AgHfB (Cmcm) by r²SCAN → main component V<sub>zz</sub> of the EFG tensor at B 0.41 ×10²¹ V/m², EFG asymmetry parameter η at the B site 0.22, absolute value of eQV_zz/h at the boron nucleus 0.402 MHz, highest B NQR frequency 0.203 MHz
C<sub>14</sub>H<sub>10</sub>F<sub>2</sub>N<sub>2</sub> (P2<sub>1</sub>/c) by r²SCAN+rVV10 → energy separation between the two highest valence bands 0.00 eV
Ag<sub>4</sub>NaBr<sub>6</sub> (Amm2) by r²SCAN+rVV10 → Ag 4d PDOS at E<sub>F</sub> (states/eV/Ag atom) 0.43, Br 4p PDOS at E<sub>F</sub> (states/eV/Br atom) 0.49
EuY3 (Imm2) by r²SCAN → resistivity–mean free path product along the worst axis 353 ×10⁻¹⁶ Ω m²
Ir<sub>2</sub>ZrSi<sub>2</sub> (I4/mmm) by r²SCAN → smallest silicon–silicon separation d<sub>min</sub> 2.30 Å, closest Ir–Si contact distance 2.38 Å, closest Zr–Si contact distance 3.03 Å
Zn<sub>2</sub>Au<sub>7</sub>Ag (I4/mmm) by r²SCAN → DOS at the Fermi level (SOC included) 0.26 per eV per atom
SnTiK<sub>2</sub>O<sub>4</sub> (Pmmn) by r²SCAN → electron effective mass m<sub>e</sub>* along the a direction 0.61 m₀, m<sub>e</sub>*[001] 1.1 m₀, effective electron mass in the b direction 17 m₀
Sn<sub>2</sub>Ca<sub>5</sub>N<sub>6</sub> (C2/m) by r²SCAN → E_above_hull 98 meV per atom, cohesive energy 4.22 eV atom⁻¹, calculated density 4.03 g/cm3, DFT+SOC formation energy -0.703 eV atom⁻¹